First-principles data

Ge vacancy near the SiO2 interface with fully relaxed (001)-oriented Si0.25Ge0.75, 4.7 Å deep in Si0.25Ge0.75 from interface 2, site coordinated by 3 Ge and 1 Si by HISS (remark: one site in one model; includes a wider rearrangement of the stack; not converged with the cell's size; the same calculation in HSE06 missed its lab check) -> transition level above valence band of Si0.25Ge0.75 (0/-1) 0.34 eV
HfN (space group Fm-3m), I trapped at a vacancy of N, I next to 6 Hf and 12 N by RPBE on rescaled r²SCAN geometries (remark: not checked against measurements; the lowest interstitial has a host atom off its site, which may take a high barrier to reach; the small cell strains the interstitial, raising its energy; the small cell strains the trapped impurity, raising its energy) -> binding energy of interstitial I to the vacancy (positive if they attract, without zero-point energy) 5.27 eV, binding energy of interstitial I to the vacancy (positive if they attract, with zero-point energy from r2SCAN) 5.27 eV
non-crystalline In-Ga oxide of metal composition In:Ga = 1:5, O atom (bonded to 2 In and 2 Ga; 3.35 Å from the defect) at an O vacancy holding one H (charge -1; as H on metal; the missing O was bonded to 1 In and 2 Ga; nearest metals Ga at 1.7 Å, In at 1.8 Å, Ga at 2.2 Å, Ga at 3.2 Å and Ga at 3.3 Å) by LAK on r²SCAN geometries (remark: such values missed their lab check; a learned potential made the glass; metals trap two of the electrons, and in HSE06 such forms are almost never as stable as charge +1) -> quadrupole coupling C_Q of ¹⁷O -1.52 MHz
the transition state of the gas-phase ligand exchange Sn(CH3)4 + SiH2Cl2 → Sn(CH3)3Cl + SiH2ClCH3, singlet path by ωB97X-D3(BJ) -> magnitude of the imaginary frequency 27 cm-1, Sn-Si distance (additional bond between the two reactants) 3.02 Å, Sn-Si Mayer bond order (additional bond between the two reactants) 0.14, total Hirshfeld charge on the first reactant's atoms 0.40 e
amorphous 3:2:1 indium-gallium-zinc oxide, Ga atom (bonded to 4 O at 1.88 to 1.90 Å), pristine, quenched model 5 by LAK on r²SCAN geometries (remark: such values missed their lab check; a learned potential made the glass) -> quadrupole coupling C_Q of ⁷¹Ga 12.7 MHz
pristine hexagonal La2O3(0001), O atom (in OH; bonded to H, and to 3 La of the surface; donating an H bond to O) of reacted H2O2 (split into 2 × OH (on La)), 0.83 nm⁻² coverage by r²SCAN ΔSCF on r²SCAN+rVV10 geometries (remark: its lab check passed, but had no case like this; other products may be lower; a little less sure, as it converged slowly) -> core-level O 1s binding energy (from the vacuum level of the adsorbate-free surface, calibrated to one measured line) 535.13 eV
Ir(C2H4)2Cp adsorbed on Si-terminated IrSi(011) (axes b < a < c) by detailed balance with unit sticking on optB88-vdW//rev-vdW-DF2 (remark: the same calculation in rev-vdW-DF2 missed its lab check on binding energies) -> log10 of the desorption rate constant in s⁻¹ (200 °C) 2.4, log10 of the desorption rate constant in s⁻¹ (300 °C) 5.5, log10 of the desorption rate constant in s⁻¹ (400 °C) 7.5
cubic Sc2O3, pair made of Al at the Sc position and Zr at the Sc position, charge +1, on the Sc site with 6 O at 2.12 Å and the Sc site with 6 O at 2.08 to 2.16 Å, atom: Zr with 6 O at 2.06 to 2.16 Å, part of the defect by DFT-r2SCAN -> Bader charge of Zr (ground state) 2.61 e
CH3CH(CH2)NC(CH2)NCH(CH3)CH3* → CH3CH(CH3)NC(CH2)NCH(CH2)CH2* + H* on the Ni/Si-terminated NiSi(010) surface (lattice parameters b < a < c) by RPBE//rev-vdW-DF2 (remark: not checked against measurements; the surface itself rearranges; may include a sideways shift of the top layer, which this method favours) -> reaction energy (each species adsorbed separately) 0.88 eV
wurtzite AlN (space group P63mc), Ga on Al's site next to Ge on Al's site, charge +1, atom: N with 1 Ge at 1.88 Å, 2 Al at 1.91 Å and 1 Ga at 1.98 Å, 1.9 Å from the defect by r²SCAN ΔSCF (remark: such values missed their lab check) -> core-level N 1s binding-energy shift (relative to the perfect crystal) 1.22 eV, initial-state part of the N 1s shift (relative to the perfect crystal) 1.52 eV, final-state (screening) part of the N 1s shift (relative to the perfect crystal) -0.30 eV
an O vacancy with added 2 H near the interface of amorphous HfO2 on amorphous SiO2, 1.2 Å into the amorphous HfO2 from interface 1 by HISS (remark: one site in one model; a nearby site is lower; a lower state of another sort isn't counted; a lower structure may be missing; the passivant doesn't stay bonded at the defect; not checked against measurements) -> passivation reaction energy (negative if exothermic) exchanging atoms with H2 molecules (Fermi level at mid-gap of amorphous HfO2) -0.76 eV
SiOCN glass (H atomic fraction 11%, model stoichiometry Si40O40N18C10H14), reaction Si-N + H2S → Si-SH + H-N of one molecule with one Si-N bond, for a single 1.75 Å bond selected for a low-lying final state, target Si attached to 2 O and 2 N, leaving N 3-fold coordinated by Si at 125° and 126° to the bond by r²SCAN on r²SCAN+rVV10 geometries (remark: barely checked against measurements; the glass is a bond-switching model; probably about 0.2 eV too low, to judge by coupled cluster on molecules) -> transition-state energy (relative to the free gas and the empty glass) 1.37 eV, activation barrier (from the molecule's lowest state beside the bond) 1.62 eV
O6 Pb2 Ti1 Zr1 (space group R3m), P at the O position, Wyckoff site 9b, coordinated by 1 Zr, 1 Ti and 1 Pb at an average distance of 2.19 Å by DFT-HSE06 (remark: not checked against measurements) -> highest stable charge 7 e
reaction Co(iPr-dad)2* → Co(CH3CH(CH3)NCHCNCH(CH3)CH3)(iPr-dad)* + H* on Si-terminated CoSi2(111) precovered with 5.4 Cl per nm², 1.49 nm² cell, iPr-dad: 1,4-diisopropyl-1,4-diazabutadiene by RPBE//rev-vdW-DF2 (remark: the barrier may be too high, as the path starts above the reactants' lowest state; any barrier to entering the layer is left out) -> energy of the transition state relative to the gas-phase reactant 1.21 eV
gas-phase reaction CH3C(CH3)NCHCH2 → CH3C(CH3)N + CH2CH by PBE0-D3(BJ) (remark: not checked against measurements) -> reaction enthalpy at 298 K 363.8 kJ/mol, reaction entropy at 298 K and 1 bar 181 J/(mol K)
non-crystalline In-Zn oxide of metal composition In:Zn = 1:5, Zn atom (bonded to 4 O; 3.73 Å from the defect) at interstitial H (charge -1; as H on metal; nearest metals Zn at 1.6 Å, Zn at 1.8 Å, Zn at 2.2 Å, Zn at 3.3 Å and Zn at 3.3 Å) by DFT-r2SCAN (remark: not checked against measurements; a learned potential made the glass; usually not the lowest form at this charge; includes a lasting rearrangement of the glass; without the cell's charged background, about 0.2 eV higher per unit of positive charge; with the core hole its sign may differ) -> initial-state Zn 1s binding-energy shift (relative to its element's mean in the defect-free film) 0.56 eV, initial-state Zn 1s binding-energy shift (relative to the same atom without the defect) 0.05 eV
β-Si3N4(0001) with 6.0 NH2 and 6.0 NH per nm², C atom (in a molecule with no bond to the surface; bonded to 2 H, O and C; one of 3 alike) of intact adsorbed (3-aminopropyl)triethoxysilane, coverage 0.67 per nm² by PBEsol ΔSCF on r²SCAN+rVV10 geometries (remark: its lab check passed, but had no case like this) -> core-level C 1s binding energy (from the vacuum level of the adsorbate-free surface, calibrated to one measured line) 291.02 eV
SiOₓ glass (x = 1.5, simulated as Si44O66), reaction Si-Si + HCl → Si-Cl + H-Si of one molecule with one Si-Si bond, cleaving one typical 2.33 Å bond, attacked Si center with 3 O and 1 Si ligands, leaving Si with 1 O and 3 Si, angles to the bond at the leaving atom 104°, 108° and 114° by transition-state theory on r²SCAN+rVV10 (remark: not checked against measurements; the glass is a bond-switching model; other bonds change too; no tunnelling or back reaction) -> log10 of the prefactor in s⁻¹ (including the zero-point term, 25 °C) 12.3, log10 of the rate constant in s⁻¹ (once the molecule is beside the bond, 400 °C) -1.3, log10 of the rate per bond in s⁻¹ (in equilibrium with the gas at 1 bar, 400 °C) -6.3, log10 of the prefactor in s⁻¹ (including the zero-point term, 400 °C) 11.9, log10 of the rate constant in s⁻¹ (once the molecule is beside the bond, 900 °C) 4.1, log10 of the rate per bond in s⁻¹ (in equilibrium with the gas at 1 bar, 900 °C) -1.2
Mg1 Se4 Zn3 (space group P-43m), Au at the Mg position, alloy with ordered site occupancies by DD-RSH-CAM (remark: this method missed its lab check on levels) -> emission width at 300 K (electron capture at charge 0) 0.31 eV
V_O near the a-ZrO2/a-Al2O3 interface, 0.6 Å into the amorphous ZrO2 from interface 1, total charge 0, reaction: the O vacancy + H2 → 2 H on its cations by RPBE (remark: one path at one site in one model; the H2 is bound to the site; an end point may not be fully relaxed; the start is hardly a minimum; not checked against measurements) -> reaction energy (final less initial state) -0.96 eV
the reaction Ni(iPr-amd)2(g) + 1/2 [Al(N(CH3)2)3]2(g) → NiAl(s) + 2 CH3CH(CH3)NC(CH3)NC(CH3)CH3(g) + 3/2 HN(CH3)2(g) + 3/2 CH3NCH2(g) + H2(g), iPr-amd: N,N'-diisopropylacetamidinate by r²SCAN+rVV10//rev-vdW-DF2 (remark: this method missed its lab check, putting depositions too far uphill) -> electronic reaction energy 3.45 eV, reaction free energy with each gas at 1 bar (200 °C) -0.79 eV, reaction free energy with each gas at 1 bar (300 °C) -1.56 eV, reaction free energy with each gas at 1 bar (400 °C) -2.34 eV
diamond cubic Si (space group Fd-3m), Au on Si's site next to S on Si's site, net spin 1 μB at charge 0 and 0 μB at charge -1 by DFT-r2SCAN (remark: such values missed their lab check) -> effective phonon energy (charge 0, along the 0/-1 configuration coordinate) 16 meV, relaxation energy (charge -1, from the geometry of charge 0) 0.10 eV, Huang Rhys factor (charge -1, from the geometry of charge 0) 6.6, effective phonon energy (charge -1, along the 0/-1 configuration coordinate) 15 meV
Si(OH)3-OH + OH⁻ in water (Si-O bond cleavage), with 6 extra explicit water molecules and 1 M etchant, via an associative route by PBE0-D3(BJ)/SMD//B3LYP-D4 (remark: this method missed its lab check) -> Gibbs energy barrier at 25 °C (largest rise from the reactants or any minimum reached first) 62.3 kJ/mol, log10 of the Eyring rate per bond in s⁻¹ (25 °C, 1 mol/L of etchant) 1.9
reaction SiH3CH3* → CH3* + SiH3* on Si-terminated PtSi(011) (axes b < a < c) precovered with 6.3 Cl per nm², surface cell area 1.58 nm² by harmonic transition-state theory on r²SCAN+rVV10//rev-vdW-DF2 (remark: the same calculation in rev-vdW-DF2 missed its lab check on clean surfaces' barriers; only an estimate, as no saddle converged) -> log10 of the reaction probability per collision from the gas (300 °C, if the layer doesn't block it) -21.9